First-principles data

Al₃As₂InP₂ (Pmm2), -1.5% isotropic strain within the (010) plane by PBEsol → electron band mass 0.29 mₑ
CdSc₂Te₄ (I4̄), uniaxial [001] strain of -1.5% by PBE → electron band mass 0.54 mₑ
AlB₃N₃P (Pmm2) by PBE+D3(BJ) (remark: doubtful) → electron band mass 0.57 mₑ
Ge₂HfO₈Zr (I4̄), -2% isotropic strain within the (001) plane by PBEsol → electron band mass 0.79 mₑ
MgO₂Sn (P4mm) by LDA (VWN) → electron band mass 0.51 mₑ
cubic perovskite CaHfO₃ by revTPSS → electron band mass 0.49 mₑ
AgHgAsS3 (Cc) by PBEsol → electron band mass 0.65 mₑ
FeSi-type RuSi (P2₁3), -0.75% isotropic strain within the (110) plane by PBE (remark: doubtful: the gap is so narrow that the bands may be inverted) → electron band mass 1.00 mₑ
CdO₈W₂Zn (P2) by PBE → electron band mass 1.71 mₑ
Al₂InN₄Sc (Pm), uniaxial [010] strain of +3.6% by PBE → electron band mass 0.24 mₑ
La₃O₆Sc (Cm) by r2SCAN+rVV10 → electron band mass 3.14 mₑ
SrIn2TiO6 (R32) by AM05 → electron band mass 1.06 mₑ
alpha-Al₂O₃ (R3̄c) by RPBE → electron band mass 0.37 mₑ
HfO₈Si₂Ti (Pmmm), -4.5% isotropic strain within the (010) plane by PBEsol → electron band mass 0.69 mₑ
Br₂Cl₃Rb₅ (Immm) by PBEsol → electron band mass 0.40 mₑ
Al₂GaN₄Y (C2/m), with the lattice vectors of YScAl₂N₄ by PBEsol → electron band mass 0.36 mₑ
MoSe₃TeW, ultrathin sheet, uniaxial strain εyy = -0.75%, y in-plane and ⊥ shortest lattice vector by RPBE → electron band mass 0.50 mₑ
Br₃InMn (R3m) by PBE (remark: not the ground state; doubtful) → electron band mass 1.49 mₑ
Li₅S₅Ta (C2/m) by PBE (remark: doubtful) → electron band mass 0.42 mₑ
8H-CSi (P6₃mc), uniaxial [11̄00] strain of +0.8% by PBE → electron band mass 0.38 mₑ; vs measured: unstrained CSi (alpha, wurtzite, P63mc): electron mass = 0.6 m_e (300 K)
calcite CaCO3 (R-3c), +1.6% biaxial strain in the (0001) plane, other dimensions held by r2SCAN+D4 → electron band mass 1.73 mₑ
S₅Se₂Zn₇ (I4̄m2), strained +3.38% in shear between [001] and [100] by PBEsol+D3 → electron band mass 0.15 mₑ
CdPbTe₂ (P3m1) by PBEsol → electron band mass 0.30 mₑ
Cd3ZnSe4 (P3m1), -2.25% biaxial strain in the (0001) plane by PBEsol → electron band mass 0.06 mₑ
orthorhombic ZnSiN2 (Pna21), +1.5% uniaxial strain along [100] by PBE → electron band mass 0.36 mₑ
O₆Sr₂TiZr (P4/mbm) by PBEsol → electron band mass 0.64 mₑ
SrCa3Zn2N4 (Amm2), +1.5% biaxial strain in the (001) plane by LDA → electron band mass 0.33 mₑ
wurtzite CSn (P6₃mc) by optB88-vdW → electron band mass 0.06 mₑ
hexagonal BN by PBEsol → electron band mass 0.52 mₑ
Ag2MnGeS4 (I-42m) by PBE (remark: not the ground state) → electron band mass 0.15 mₑ
MgO by PBE → electron band mass 0.34 mₑ
S₅SeZn₆ (P3m1) by PBEsol+D3 → electron band mass 0.15 mₑ